With r²SCAN+rVV10, we obtain for the band of the umbrella of CH3 bonded to In (2 modes per cell) at the reacting site after the step InMe3 → InMe2* + Me* on clean Ru(0001) surface (cell area 1.0 nm²) (remark: not checked against measurements; the product may have lower forms) an infrared intensity I⊥ (per cell, field perpendicular to the surface plane) of 14 km/mol. With r²SCAN on HSE06 geometries, we obtain for Si on C's site next to interstitial F in 4H-SiC (space group P63mc) (4H polytype, charge 0, spin 1/2, on the hexagonal site of C, about Cs symmetry, nucleus: Si with 3 C at 1.84 to 1.91 Å, 1 F at 2.07 Å and 1 Si at 2.22 Å, 2.22 Å from the atom with the most spin) (remark: this charge is never the stable one) a N↑ − N↓ in the atom's Voronoi cell of 0.078 electrons. With PBEsol on HSE06 geometries, we obtain for a complex of a substitutional beryllium dopant and the hydrogen interstitial (Be_{C}–H_{i}) in diamond (C) (charge 0, spin 1/2, about Cs symmetry, nucleus: C with 1 H at 1.10 Å, 3 C at 1.52 to 1.54 Å and 1 Be at 1.87 Å, 2.75 Å from the atom with the most spin) (remark: probably depends on the cell's size) a ¹³C Fermi contact term a of 2.49 MHz, a ¹³C anisotropic hyperfine parameter b (A∥ = a + 2b) of 4.18 MHz and a N↑ − N↓ in the atom's Voronoi cell of 0.026 electrons. Calculations on 2H-MoTe2 (space group P63/mmc) with V replacing 3.12% of the Mo atoms (4.1×10²⁰ cm⁻³) (bulk layered structure, periodically repeated neutral impurities, r2SCAN+rVV10 lattice of the pure host, spin-orbit coupling not included) with r²SCAN on r²SCAN+rVV10 geometries (remark: the same calculation in HSE06 missed its lab check) yield a calculated bandgap shift upon doping, measured between the host-like band edges of -0.029 eV. Calculations on the carbon-depositing step CCHCCCHCHCC* → CHCCCHCHCC* + C* on the (100) face of rhodium with rev-vdW-DF2 (remark: not checked against measurements) yield a reaction energy at infinite separation of the adsorbed species of -0.58 eV. With r²SCAN+rVV10, we obtain for Ge(100)-(2×1), with one H on each dimer atom, after adsorbing 0.8 O per nm² (1.28 nm² cell) (remark: from a provisional projection) an O–Ge ICOHP averaged over added O coordinated to 1 Ge and 1 H of -7.03 eV, an ICOBI O–Ge bond order averaged over added O with 1 Ge and 1 H neighbors of 0.81, a mean O-H ICOHP for added O bonded to 1 Ge and 1 H of -9.10 eV and a mean ICOBI bond order per O–H bond for added O bonded to 1 Ge and 1 H of 0.82. Calculations on TaCp(CO)4 adsorbed on N-terminated ε-TaN(10-11) with optB88-vdW//rev-vdW-DF2 (remark: the same calculation in rev-vdW-DF2 missed its lab check) yield an adsorbate binding energy (negative = attractive) of -3.90 eV and a formation energy ΔEf with respect to solid tantalum and gaseous CH4, H2O and H2 of 8.60 eV. With harmonic transition-state theory on RPBE//rev-vdW-DF2, we obtain for Si2Cl6* → 2 SiCl3* over Cl-covered, Si-terminated NiSi2(111) at an Cl density of 7.8 nm⁻² (surface cell area 1.15 nm²) (remark: only an estimate, as no saddle converged; may be too fast, as any rise to the separated fragments isn't counted; the reactant is unbound in this method, so this means little) a base-10 logarithm of the forward reaction rate constant in s⁻¹ at 200 °C of -13.4, a base-10 logarithm of the forward reaction rate constant in s⁻¹ at 300 °C of -8.6 and a base-10 logarithm of the forward reaction rate constant in s⁻¹ at 400 °C of -5.2. Calculations on one impact of a neutral 25 eV Ar atom on rearranged form of amorphous Al2O3 with F (incident along the normal, on a line that passes 1.32 Å from F 0.7 Å above the top and 1.45 Å from Al 0.5 Å below the top, slab at 0 K, depths below the host's highest atom, negative above it) with r²SCAN molecular dynamics (remark: one trajectory, not a mean; a learned potential made the glass) yield a projectile depth at 1.2 fs of -3.64 Å, a projectile depth at 7.1 fs of -2.99 Å, a projectile depth at 13 fs of -2.35 Å, a projectile depth at 19 fs of -1.72 Å, a projectile depth at 25.5 fs of -1.13 Å and a projectile depth at 32.5 fs of -0.56 Å. Calculations on the band of the antisymmetric C-H stretch of CH3 bonded to C (12 modes per cell) at the reacting site after the step N-H* + Mo(NtBu)2(NMe2)2 → N-Mo(NtBu)2(NMe2)* + HNMe2 on (0001)-oriented β-Si3N4 with 6.0 NH2 and 6.0 NH surface species per nm² (cell area 1.5 nm²) with rev-vdW-DF2 (remark: the product may have lower forms) yield an average interatomic distance in the bonds that stretch of 1.102 Å. With rev-vdW-DF2, we obtain for the reaction Mo(cyclo[CCHCHCHCH])* → Mo* + cyclo[CCHCHCHCH]* on Mo/N-terminated β-Mo2N(001) (remark: this method missed its lab check; DFT didn't follow the whole path) an intrinsic activation energy of the surface step, from the adsorbed reactant of 1.57 eV. With DFT (r2SCAN), we obtain for osmium diffusing by the vacancy mechanism in hexagonal VN (space group #187) (at a V lattice site with a paired V vacancy, rich limits bounded by the pure elements or by spontaneously forming vacancies, no competing compounds included) (remark: this method missed its lab check; diffusion in real samples may be far faster) an Ea for diffusion, equilibrium cv, V-rich of 6.95 eV and an Ea for diffusion, equilibrium cv, N-rich of 4.24 eV.